| Formula | Space group | Theory | Enthalpy of formation [eV/atom] |
|---|---|---|---|
| YNbCo | P4/mmm | DFT-r2SCAN | 0.11 |
| ruthenium silver phosphide Ru2AgP3 | No. 6 | r2SCAN+rVV10 | -0.47 |